First-principles data

crystal & symmetry & case & method & remark & result \\
\hline
La4Nd2O9 & P-3m1 & - & r2SCAN & - & bulk modulus 126 GPa \\
tantalum tungsten selenide TaWSe$_4$ & P2/m & (10$\bar{2}$) face & r²SCAN+D4 & perhaps lowered by a distortion & surface energy 0.22 J/m2 \\
TlBiMoO5 & P-1 & - & r2SCAN & - & share of the equilibrium shape on its main form of face 43 %; mean surface energy of the equilibrium shape 0.17 J/m²; formation energy of a 5 nm particle -1.593 eV per atom \\
K$_4$Si$_5$O$_{12}$ & I$\bar{4}$ & - & r2SCAN & - & mean surface energy of the equilibrium shape 0.23 J/m²; share of the equilibrium shape on its main form of face 77 %; flatness of the equilibrium shape 1; elongation of the equilibrium shape 4.24; sphericity of the equilibrium shape 0.70; formation energy of a 5 nm particle -2.680 eV per atom \\
CuPt-type PtAg & - & - & PBEsol & - & bulk modulus 200 GPa \\
magnesium hafnium oxide MgHfO$_3$ & Pna2$_1$ & - & r2SCAN & - & formation energy -3.40 eV/atom \\
copper tungsten oxide Cu$_2$WO$_4$ & C2/c & - & r²SCAN+U+rVV10 & - & net magnetic moment 0.00 μB/atom \\
strontium plutonium oxide Sr$_3$Pu$_2$O$_7$ & Cmc2$_1$ & (100) face, slab: large & the study of adsorption in HSE06 (starting from r²SCAN+rVV10's structures) & - & adsorption energy of CO by HSE06 -0.98 eV \\
antiperovskite La3InO & Pm-3m & - & r²SCAN+rVV10 & - & density 7.01 g/cm³; energy above competing phases -75 meV/atom; cohesive energy 5.26 eV/atom; states at Fermi level 0.52 per eV per atom \\
magnesium hafnium oxide Mg$_2$Hf$_3$O$_8$ & P6$_3$mc & - & HSE06 & - & net magnetic moment 0.00 μB/atom \\
HoZnPO & P4/nmm & - & r2SCAN & - & volume 16.1 Å³/atom \\
magnesium manganese oxide Mg$_2$Mn$_3$O$_8$ & P4$_3$32 & - & HSE06 & - & volume 10.6 Å³/atom \\
Zn$_3$IO$_6$ (10$\bar{1}$1) & R3 & - & r2SCAN & - & surface energy 0.74 J/m2 \\
CdSe$_2$O$_5$ & C2/c & - & HSE06 & - & calculated least direct gap 4.71 eV; calculated band gap with spin-orbit coupling 4.59 eV \\
LiBa$_3$LaSi$_2$N$_6$ & Cc & - & r²SCANh & - & calculated least direct gap 2.45 eV; calculated band gap with spin-orbit coupling 2.45 eV; density 5.09 g/cm³; energy above competing phases 43 meV/atom \\
GdZn$_2$CoN$_{16}$H$_{32}$Cl$_8$ & P2/m & - & HSE06 & - & calculated band gap 1.25 eV \\
NiRuGa2 & Fm-3m & - & r2SCAN & - & density 9.73 g/cm³; cohesive energy 4.50 eV/atom; states at Fermi level 0.44 per eV per atom \\
Ti2CoAl2Si & Cmcm & (110) surface & r2SCAN & - & surface energy 1.78 J/m2 \\
Nb-Ru compound NbRu$_2$ & Immm & - & r2SCAN & - & density 10.85 g/cm³; energy above competing phases 260 meV/atom; cohesive energy 6.33 eV/atom; states at Fermi level 1.28 per eV per atom \\
CaMg$_9$Si$_{10}$As$_{20}$ & I$\bar{4}$ & - & derived from HSE06, and from the study of doping limits (r²SCAN, against HSE06's band edges) & - & span between the two doping limits 0.52 eV \\
Be2NiAl2GeO8 & P21/c & (001) surface & r²SCAN+U & - & surface energy 1.95 J/m2 \\
Nb-Pt-Al compound NbPtAl & F$\bar{4}$3m & temperature: 300, doping: 20 & r2SCAN & - & calculated band gap with spin-orbit coupling, negative for an overlap 0.13 eV \\
Cd$_2$SiTe$_4$ & I$\bar{4}$ & - & r²SCAN+rVV10 & - & bulk modulus 33 GPa \\
PuGeO$_4$ & I4$_1$/a & - & r²SCAN+U & - & bulk modulus 193 GPa \\
sodium molybdenum arsenide NaMoAs$_2$ & P$\bar{6}$m2 & (11$\bar{2}$0) face & r²SCAN+rVV10 & - & surface energy 0.67 J/m2 \\
zirconium nickel silicide ZrNiSi & Pnma & (101) face, slab: large & r2SCAN & - & adsorption energy of H by r2SCAN -1.00 eV \\
tantalum indium telluride Ta$_7$InTe$_2$ & P4/mmm & - & r²SCAN+rVV10 & - & shear modulus 24 GPa; Young's modulus 66 GPa \\
Gd8Lu4Al17Si3O45N3 & P1 & - & HSE06 & - & calculated least direct gap 4.48 eV; calculated band gap with spin-orbit coupling 4.43 eV \\
Al$_3$NbO$_4$(PO$_4$)$_2$ & C2 & - & r2SCAN & - & volume 14.1 Å³/atom \\
Zr-Pb compound Zr$_2$Pb & Pnma & - & r2SCAN & - & calculated band gap 0.00 eV \\
BiSb$_3$S$_6$ & P2$_1$/m & - & r²SCAN+rVV10 & - & density 5.10 g/cm³; energy above competing phases 22 meV/atom; cohesive energy 3.27 eV/atom \\
zirconium niobium nitride Zr$_3$NbN$_4$ & Cmmm & - & r2SCAN & - & density 7.49 g/cm³; energy above competing phases 65 meV/atom; cohesive energy 7.07 eV/atom; states at Fermi level 0.38 per eV per atom \\